Within HSE06+D3, C16H8F6O6S2 (P-1) (under 1 GPa pressure) is found to have a longest H–neighbour distance in the first coordination sphere of 1.080 Å and a relative volume change of -6.572 %.